First-principles data

[transition-state theory on optB88-vdW//r2SCAN+rVV10] clean TiN(100), reaction [C4H10N]* + Mo(CO)6 → [C4H10N]Mo(CO)5* + CO at a full inhibitor layer of butylamine (bound by BuNH2 → C4H10N* + ½ H2; 5.6 per nm²), 1.78 nm² cell, gas at 10 Pa (remark: not checked against measurements; from a constrained structure, not a true saddle; with estimated vibrations): log10 of the fraction of impinging molecules that react at 250 °C = -40.8
[transition-state theory on rev-vdW-DF2//r2SCAN+rVV10] Si(100)-(2×1), with one H on each dimer atom, carrying the product of Si-H* + MoO2Cl2 → Si-MoO2Cl* + HCl (with one of its O inserted into a bond of the surface), reaction MoOCl(μ-O)* + H2 → MoHO(μ-O)* + HCl, 1.18 nm² cell, gas at 10 Pa (remark: not checked against measurements; a barrierless path may exist; a lower path may exist; a spin crossing wasn't calculated; a structure isn't fully relaxed; the precursor's own reaction is doubtful): log10 of the fraction of impinging molecules that react at 250 °C = -15.4
[transition-state theory on optB88-vdW//r2SCAN+rVV10] bare Co(0001), reaction Mo(PhEt)2 → C16H19Mo* + H* (by C-H scission; Mo(PhEt)2 = bis(ethylbenzene)molybdenum), 1.47 nm² cell, gas at 10 Pa (remark: r2SCAN+rVV10 missed its lab check on sticking probabilities; a higher saddle may lie on the way; a lower path may exist; a structure isn't fully relaxed; with estimated vibrations): log10 of the fraction of impinging molecules that react at 250 °C = 0.0
[transition-state theory on HSE06-D3(BJ)//r2SCAN+rVV10] amorphous SiO2 film surface with an areal OH density of 4.1/nm², reaction [C4H9O3P]H* + Ru(EtCp)(dmpd) → [C4H9O3P]Ru(EtCp)* + Hdmpd (Ru(EtCp)(dmpd) = (2,4-dimethylpentadienyl)(ethylcyclopentadienyl)ruthenium) at a full inhibitor layer of butylphosphonic acid (bound by BuPO3H2 + OH* → PC4H10O3* + H2O; 3.4 per nm²), 1.45 nm² cell, gas at 10 Pa (remark: not checked against measurements; a higher saddle may lie on the way; an unconfirmed saddle; one patch of a glass that a learned potential made; the slab has a lower form; with estimated vibrations): log10 of the fraction of impinging molecules that react at 250 °C = -14.3